With DFT (r2SCAN), we obtain for a neutral missing Te atom (VTe) in a sheet of WSeTe (supercell of 36 atoms) a height difference Δz between the highest and lowest atoms of 3.719 Å, an average outward breathing displacement of the defect's nearest neighbours of -0.107 Å and a greatest distance moved by any host atom of 0.232 Å. With DFT (PBEsol), we obtain for a (001) film of NiH (about 11 Å thick, with Co for the outermost Ni) a height difference Δz between the highest and lowest atoms of 9.752 Å and a shortest interatomic distance between a substituted site and the remainder of the film of 1.765 Å. With DFT (LDA), we obtain for a neutral missing Pb atom (VPb) in a sheet of lead monosulfide (supercell of 36 atoms) a height difference Δz between the highest and lowest atoms of 3.023 Å, an average outward breathing displacement of the defect's nearest neighbours of 0.097 Å and a greatest distance moved by any host atom of 0.358 Å. With DFT (PBEsol), we obtain for a neutral S-on-Sn antisite defect (SSn) in a sheet of stannic sulfide (supercell of 36 atoms) a height difference Δz between the highest and lowest atoms of 2.939 Å, an average outward breathing displacement of the defect's nearest neighbours of -0.124 Å and a greatest distance moved by any host atom of 0.131 Å. With DFT (PBEsol), we obtain for a neutral missing Se atom (VSe) (site 3 of 3) in a sheet of Ga6TeSe5 (supercell of 36 atoms) a height difference Δz between the highest and lowest atoms of 5.071 Å, an average outward breathing displacement of the defect's nearest neighbours of -0.278 Å and a greatest distance moved by any host atom of 0.331 Å. With DFT (PBE), we obtain for a neutral Bi vacancy (next to 3 Se and 3 Te) in a sheet of GeBi2Se2Te2 (28-atom cell) a height difference Δz between the highest and lowest atoms of 10.76 Å, an average outward breathing displacement of the defect's nearest neighbours of -0.001 Å and a greatest distance moved by any host atom of 0.599 Å. With r2SCAN+D3(BJ), we obtain for a 2D sheet of brucite MgH2O2 (No. 164) (N = 3 layers) a height difference Δz between the highest and lowest atoms of 13.20 Å and a mean layer spacing of 4.604 Å. With DFT (PBEsol), we obtain for a neutral S-on-Sb antisite (next to 2 S and 4 Te) in a sheet of Sb4S3Te3 (20-atom cell) a height difference Δz between the highest and lowest atoms of 7.568 Å, an average outward breathing displacement of the defect's nearest neighbours of 0.217 Å and a greatest distance moved by any host atom of 1.113 Å. Calculations on a neutral P vacancy in a sheet of Cu2WP2Cl2 (28-atom cell) with DFT (r2SCAN) yield a height difference Δz between the highest and lowest atoms of 3.601 Å, an average outward breathing displacement of the defect's nearest neighbours of -0.081 Å and a greatest distance moved by any host atom of 0.789 Å. With DFT (PBE), we obtain for a neutral missing Ga atom (VGa) (site 2 of 6) in a sheet of ordered GaTe0.5Se0.5 (supercell of 36 atoms) a height difference Δz between the highest and lowest atoms of 5.400 Å, an average outward breathing displacement of the defect's nearest neighbours of -0.152 Å and a greatest distance moved by any host atom of 1.121 Å. With DFT (PBEsol), we obtain for Sb substituting for Ge in a sheet of SiGeS2Se2 (25% Sb) a height difference Δz between the highest and lowest atoms of 2.911 Å, an average nearest-neighbor distance at the 6-coordinate dopant site of 2.611 Å and a per-atom area change ΔA/A_0 of 2.507 %. With DFT (PBE), we obtain for a neutral P-on-As antisite defect (PAs) (site 2 of 3) in a sheet of ordered SiAs0.5P0.5 (supercell of 36 atoms) a height difference Δz between the highest and lowest atoms of 4.778 Å, an average outward breathing displacement of the defect's nearest neighbours of -0.023 Å and a greatest distance moved by any host atom of 0.048 Å. Calculations on a neutral missing Te atom (VTe) (next to 3 Ge and 3 Sb) in a sheet of GST-124 (supercell of 28 atoms) with DFT (PBE) yield a height difference Δz between the highest and lowest atoms of 11.17 Å, an average outward breathing displacement of the defect's nearest neighbours of -0.054 Å and a greatest distance moved by any host atom of 0.329 Å. With DFT (PBE), we obtain for a neutral missing Te atom (VTe) (site 1 of 4) in a sheet of Sb3GaSe2Te4 (supercell of 20 atoms) a height difference Δz between the highest and lowest atoms of 7.436 Å, an average outward breathing displacement of the defect's nearest neighbours of 0.227 Å and a greatest distance moved by any host atom of 0.462 Å. Calculations on a neutral Se-on-Ge antisite defect (SeGe) in a sheet of germanium(IV) selenide (supercell of 36 atoms) with DFT (PBE) yield a height difference Δz between the highest and lowest atoms of 3.068 Å, an average outward breathing displacement of the defect's nearest neighbours of 0.080 Å and a greatest distance moved by any host atom of 0.086 Å. With DFT (PBE), we obtain for a neutral missing As atom (VAs) (next to 1 As and 4 Br) in a sheet of As4P3Br3 (supercell of 30 atoms) a height difference Δz between the highest and lowest atoms of 4.201 Å, an average outward breathing displacement of the defect's nearest neighbours of 0.015 Å and a greatest distance moved by any host atom of 0.623 Å. Calculations on a neutral Nb vacancy in a sheet of NbSe2 (under +2.4% of biaxial strain in its plane, 36-atom cell) with DFT (PBEsol) yield a height difference Δz between the highest and lowest atoms of 3.442 Å, an average outward breathing displacement of the defect's nearest neighbours of 0.155 Å and a greatest distance moved by any host atom of 0.158 Å. Calculations on a neutral S-on-Ta antisite defect (STa) in a sheet of tantalum disulphide (supercell of 36 atoms) with DFT (PBEsol) yield a height difference Δz between the highest and lowest atoms of 3.362 Å, an average outward breathing displacement of the defect's nearest neighbours of 0.104 Å and a greatest distance moved by any host atom of 0.239 Å. Calculations on a neutral In-on-Ga antisite defect (InGa) in a sheet of ordered In0.5Ga0.5Se (supercell of 32 atoms) with DFT (PBE) yield a height difference Δz between the highest and lowest atoms of 5.310 Å, an average outward breathing displacement of the defect's nearest neighbours of 0.155 Å and a greatest distance moved by any host atom of 0.166 Å. With DFT (r2SCAN), we obtain for an I-for-Se substitution (ISe) (site 2 of 3) in a sheet of ordered W0.5Mo0.5S1.25Se0.75 (x_I = 11.1%) a height difference Δz between the highest and lowest atoms of 3.805 Å, an average nearest-neighbor distance at the 3-coordinate dopant site of 2.899 Å and a per-atom area change ΔA/A_0 of 0.612 %. Calculations on a thin film exposing the (111) face of cadmium difluoride (thickness of about 10 Å, with substitution of the outermost F by H) with DFT (PBE) yield a height difference Δz between the highest and lowest atoms of 7.731 Å and a shortest interatomic distance between a substituted site and the remainder of the film of 2.338 Å. Calculations on an In-for-Sn substitution (InSn) (next to 2 S and 4 Se) in a sheet of Sn2GeSSe5 (x_In = 7.14%) with DFT (PBEsol) yield a height difference Δz between the highest and lowest atoms of 3.307 Å, an average nearest-neighbor distance at the 6-coordinate dopant site of 2.699 Å and a per-atom area change ΔA/A_0 of -0.387 %. With DFT (PBE), we obtain for a neutral Re vacancy in a sheet of Li2ReCl6 (36-atom cell) a height difference Δz between the highest and lowest atoms of 3.267 Å, an average outward breathing displacement of the defect's nearest neighbours of 0.402 Å and a greatest distance moved by any host atom of 0.561 Å. Calculations on a Pb-for-In substitution (PbIn) in a sheet of InGaSe3 (x_Pb = 25%) with DFT (PBE) yield a height difference Δz between the highest and lowest atoms of 6.670 Å, an average nearest-neighbor distance at the 6-coordinate dopant site of 2.917 Å and a per-atom area change ΔA/A_0 of 1.252 %.